Calculated properties

[LDA] SnZn3Se2Te2 [Amm2]: mean atomic volume = 26.1 A^3/atom
[LDA] PdRh2Pt intermetallic [I-4m2]: electronic density of states near the Fermi level (within about 0.2 eV) = 1.722 states/eV per atom, average band velocity magnitude at EF = 3.147 10⁵ m/s
[OFR2] MoPdZn2 [P4/mmm]: formation enthalpy = -0.15 eV/atom
[HSE06] W3Mo intermetallic [Cmmm]: lowest Γ-point phonon frequency excluding acoustic modes (imaginary reported as negative) = 99.85 1/cm
[PET-OMat-S (machine-learned potential)] GaIn3PSb3 [R3m], under 2 GPa: mean atomic volume = 31.0 A^3/atom
[PBEsol] VFeCoSi (vanadium iron cobalt silicide) [F-43m]: mean atomic volume = 10.9 A^3/atom
[HISS] TaW3 intermetallic [Immm], -1% biaxial strain parallel to (001): mean atomic volume = 16.0 A^3/atom
[r²SCAN] CsNaCdSe2 (cesium sodium cadmium selenide) [I-4m2]: average lattice thermal conductivity at 300 K = 0.955 W m-1 K-1, lattice contribution to the thermal conductivity normal to the c axis at 300 K = 1.152 W m-1 K-1, κph ∥ c at 300 K = 0.559 W m-1 K-1, κl,avg (300 K, no isotope scattering) = 0.960 W m-1 K-1